DFT results

1. ordered In0.5Ga0.5AlO3 (space group R32): SevenNet-0 (machine-learned potential) heat of formation -2.30 eV/atom
2. ordered Sn0.75Ge0.25SSe (space group P3m1), 2D sheet, 1 layer: HSE06@PBE (remark: doubtful) conduction band minimum below the vacuum level 5.47 eV
3. orthorhombic PtGe: GGA-PBEsol N(E) within ~0.2 eV of EF 0.267 states/eV per atom
4. Fe4Ni (space group C2/m): MACE-MPA-0 (machine-learned potential) Hill-averaged shear modulus GH 75.97 GPa, Young's modulus E in the Hill approximation 200.1 GPa